Computed values

Q: What does PBEsol give for the (011) face of Ni2Co10BP11 (Pm, monoclinic) (spin polarization neglected)?
A: The E_surf is 1.30 J/m2.

Q: What does a fit to the RPA's screening (on r2SCAN's bands) give for orthorhombic lanthanum gallate?
A: The inverse screening length μ is 1.48 Å⁻¹.